Calculated properties

Crystal; Space group; System; Functional; Remark; Result
rhombohedral Ni3Fe2; R-3m; neutral Ni vacancy (next to 12 Ni), supercell size: 35 atoms, chemical potential limit: Ni-rich; DFT (PBE); -; formation energy 1.55 eV
orthorhombic Ti4Si3Ge; Fmmm; neutral Si vacancy (next to 2 Ge, 2 Si and 8 Ti), 32-atom cell, μi = μi(pure element); vdW-DF-cx; doubtful: it includes the strain energy of another functional's geometry; formation energy 2.27 eV
1T-SnSSe; -; -; PBE+D3(BJ); -; "lattice constant a 3.750 Å; lattice constant c 5.907 Å"
(110) tetragonal FeMnV2 surface; P4/mmm; film thickness 8.0 Å; optB88-vdW; doubtful: it includes the strain energy of another functional's geometry; surface energy 2.80 J/m²